GGA-PBEsol run on Zr4N3 (C2/m, monoclinic) finished: formation enthalpy = -1.72 eV atom⁻¹
GGA-PBEsol run on LiAgIn2Se4 (I-4, tetragonal) finished: frequency of the lowest Γ-point optical mode (negative values denote imaginary frequencies) = 38.46 1/cm
vdW-DF2 run on Cu3AsS3Se (Amm2, orthorhombic) (remark: doubtful: it includes the strain energy of another functional's geometry) finished: formation enthalpy = -0.20 eV atom⁻¹
PET-OMAD-S (machine-learned potential) run on Al5SiS4 (I4/m) finished: K0 = 60 GPa
GGA-PBEsol run on Sr2Zn4GeSi3 (P-4m2, tetragonal), (001) in-plane biaxial strain of +2%, no out-of-plane cell relaxation finished: calculated band-gap energy = 0.00 eV
MACE-MPA-0 (machine-learned potential) run on Mo5Ni6Al (Immm, orthorhombic) finished: frequency of the lowest Γ-point optical mode (negative values denote imaginary frequencies) = 93.39 1/cm
TPSS run on BeCd3Te3S (R3m) (remark: doubtful: it includes the strain energy of another functional's geometry) finished: formation enthalpy = -0.42 eV atom⁻¹
GGA-PBEsol run on In3AlN2As2 (Pmm2) finished: mean atomic volume = 19.5 Å³ per atom
GGA-PBEsol run on AuPbBi (Fddd, orthorhombic) finished: mean atomic volume = 25.5 Å³ per atom
GGA-PBEsol run on Zr7Rh6 (R-3m) finished: mean atomic volume = 17.6 Å³ per atom
PET-OMat-S (machine-learned potential) run on PrPtPdGa (P6_3mc, hexagonal) (remark: without LO-TO splitting) finished: highest phonon wavenumber at q = 0 (without LO–TO splitting) = 176 1/cm
HSE run on TiSn2S6 (P-31m, trigonal) finished: calculated Eg^dir = 1.199 eV
PET-MAD-S 1.6 (machine-learned potential) run on Sn2LaPt (Cmcm) finished: frequency of the lowest Γ-point optical mode (negative values denote imaginary frequencies) = 37.57 1/cm
r2SCAN+rVV10 run on VMnIrNi (Pmmm, orthorhombic) (remark: doubtful) finished: frequency of the lowest Γ-point optical mode (negative values denote imaginary frequencies) = 160.6 1/cm
MS0 run on Nb3MoRu2 (P4/mmm, tetragonal), +1.5% strain along the [001] axis, no transverse cell relaxation finished: strain energy = 3.827 meV per atom, uniaxial stress (tension positive) = 5.717 GPa
rev-vdW-DF2 run on Ti2HfS4Se2 (Cm, monoclinic) finished: mean atomic volume = 20.8 Å³ per atom